Computed values

FeRuIr6 (Cmmm, orthorhombic) by HISS (remark: not the ground state) => electronic DOS in a window of about ±0.4 eV centered on the Fermi energy 0.472 states/eV per atom, spin polarization near the Fermi level 6.40 %, max. atomic spin moment m_s 3.707 Bohr magnetons
Nb8AlGaGe2 (P422, tetragonal) by DFT-PBEsol => electronic DOS in a window of about ±0.4 eV centered on the Fermi energy 0.723 states/eV per atom, shear modulus (VRH average) 98.37 GPa, isotropic Young's modulus in the Voigt–Reuss–Hill (VRH) scheme 250.6 GPa, stiffness matrix element C11 291.1 GPa, stiffness matrix element C12 123.8 GPa, stiffness matrix element C13 139.9 GPa
Zr2PbO2 (I4/mmm, tetragonal) by r2SCAN+rVV10 => electronic DOS in a window of about ±0.4 eV centered on the Fermi energy 0.427 states/eV per atom
HfV2Al3In (Fmm2, orthorhombic) by LAK => electronic DOS in a window of about ±0.4 eV centered on the Fermi energy 0.514 states/eV per atom